At the r²SCAN level, Gd2GeO5 (P21/c, No. 14) shows a B0 of 113 GPa.
At the r²SCAN level, NbSiV2 (Cmcm, No. 63) shows an imaginary part of the interband dielectric function at 0.5 eV of 56, an imaginary part of the interband dielectric function at 0.75 eV of 51, an imaginary part of the interband dielectric function at 1 eV of 41, an imaginary part of the interband dielectric function at 1.25 eV of 35, an imaginary part of the interband dielectric function at 1.5 eV of 27 and an imaginary part of the interband dielectric function at 2 eV of 25.
At the HSE06 level, Br8Ga2InPa (P2/m, No. 10) shows a calculated smallest direct band-gap energy Eg,dir of 1.70 eV, a calculated band gap including spin-orbit coupling of 1.47 eV and a calculated minimum vertical band gap in the presence of SOC of 1.47 eV.
According to r2SCAN+U, CoIrO8Sc2 (Cmmm, No. 65) has an imaginary part of the interband dielectric function at 0.5 eV of 8.0, an imaginary part of the interband dielectric function at 0.75 eV of 8.8, an imaginary part of the interband dielectric function at 1 eV of 7.5, an imaginary part of the interband dielectric function at 1.25 eV of 7.5, an imaginary part of the interband dielectric function at 1.5 eV of 10 and an imaginary part of the interband dielectric function at 2 eV of 9.4.